First-principles data

* BiScO<sub>3</sub> (bismuth scandium oxide) in P4mm, P = 4 GPa: PBEsol relative change in volume ΔV/V<sub>0</sub> -4.168 %
* Zr<sub>2</sub>GeSiO<sub>8</sub> in R3m, P = 6 GPa: PBE relative change in volume ΔV/V<sub>0</sub> -5.410 %
* ScHf5 in P-62m, at 1 GPa: PBE relative change in volume ΔV/V<sub>0</sub> -0.992 %
* BiFeO<sub>3</sub> (bismuth iron oxide) in R3m, P = 8 GPa: PBEsol relative change in volume ΔV/V<sub>0</sub> -6.269 %